Calculated properties

When Ir on Al's site in YAG (Y3Al5O12) (Ia-3d) (on the 16a site with 6 O neighbours at a mean 1.92 Å) is calculated with HSE06, the closest iridium–oxygen distance, charge state -4 is 2.01 angstrom and the distance of the Ir atom from the lattice site, charge -4 is 1.20 angstrom.

When Ir on Ta's site in Aurivillius-phase SrBi2Ta2O9 (Cmc21) is calculated with r2SCAN, the closest iridium–oxygen distance, charge state +4 is 1.82 angstrom, the distance of the Ir atom from the lattice site, charge +4 is 0.08 angstrom, the closest iridium–oxygen distance, charge state +3 is 1.82 angstrom, the distance of the Ir atom from the lattice site, charge +3 is 0.09 angstrom, the closest iridium–oxygen distance, charge state +2 is 1.84 angstrom and the distance of the Ir atom from the lattice site, charge +2 is 0.09 angstrom.